First-principles data

Pd$_{4}$Mn (3 1 0) in I4/m, #87
functional: DFT-r2SCAN
vacuum work function: 4.8 eV

WHfSi (10$\bar{1}$0) in P$\bar{6}$2m, #189
functional: DFT-r2SCAN
vacuum work function: 4.1 eV

LuFe2Si2 in I4/mmm, (103) surface
functional: DFT-r2SCAN
vacuum work function: 4.1 eV

CoLu$_{3}$C$_{4}$ (0 0 1) in Immm, #71
functional: DFT-r2SCAN
vacuum work function: 2.6 eV

Ba$_{3}$O (10$\bar{1}$0) in R$\bar{3}$, #148
functional: DFT-r2SCAN
vacuum work function: 2.4 eV

SnCdAu$_{2}$ (1 0 $\bar{1}$) in P2$_{1}$/m, #11
functional: DFT-r2SCAN
vacuum work function: 4.3 eV

PtSrSi$_{2}$ (1 0 0) in Cmcm, #63
functional: r²SCAN+rVV10
vacuum work function: 3.9 eV

Al$_{3}$Os (1 1 1) in P4$_{2}$/mnm, #136
functional: r²SCAN+rVV10
vacuum work function: 4.4 eV

cubic PtBaAs (1 1 0)
functional: DFT-r2SCAN
vacuum work function: 2.0 eV

Ag$_{3}$P$_{2}$O$_{7}$ (1 0 1) in Imma, #74
functional: DFT-r2SCAN
vacuum work function: 6.1 eV

β-Ta (2 0 1) in P4$_{2}$/mnm, #136
functional: DFT-PBEsol
vacuum work function: 4.0 eV
experiment: Ta (Im-3m): work function = 4.25 eV (thermionic)

Hf$_{3}$SiC$_{2}$ (10$\bar{1}$0) in P6$_{3}$/mmc, #194
functional: DFT-r2SCAN
vacuum work function: 3.4 eV

Ir$_{3}$Y$_{5}$ (2 2 1) in P4/ncc, #130
functional: DFT-r2SCAN
vacuum work function: 3.1 eV

AgYbS$_{2}$ (0 0 1) in I4$_{1}$/amd, #141
functional: r²SCAN+rVV10
vacuum work function: 4.9 eV

NiAs-type RhTe (10$\bar{1}$1)
functional: r²SCAN+rVV10
vacuum work function: 4.7 eV

Al$_{3}$Th (10$\bar{1}$0) in P6$_{3}$/mmc, #194
functional: DFT-PBEsol
vacuum work function: 3.2 eV

skutterudite CoSb$_{3}$ (1 0 0), no spin
functional: DFT-r2SCAN
vacuum work function: 4.7 eV

Zr5Au3 in P4/mmm, (001) surface
functional: DFT-r2SCAN
vacuum work function: 4.5 eV

CaCu5-type Ni$_{5}$La (21$\bar{3}$0)
functional: DFT-r2SCAN
vacuum work function: 3.5 eV
experiment: Ni5La (phase not stated): work function = 3.47 eV (1200 to 1450 K, thermionic, at maximum emission current, thermionic emission)

ThPt2Si2 in P4/nmm, (103) surface
functional: DFT-r2SCAN
vacuum work function: 4.2 eV

PtTa (2 1 1) in P4/mmm, #123
functional: DFT-r2SCAN
vacuum work function: 4.4 eV

PbNiZr half-Heusler (1 0 0), no spin
functional: r²SCAN+rVV10
vacuum work function: 3.7 eV

Al$_{4}$Mo$_{2}$Tb (3 2 1) in I4/mmm, #139
functional: DFT-r2SCAN
vacuum work function: 3.9 eV

Nd3Ag4Sn4 in Immm, (114) surface
functional: DFT-r2SCAN
vacuum work function: 4.0 eV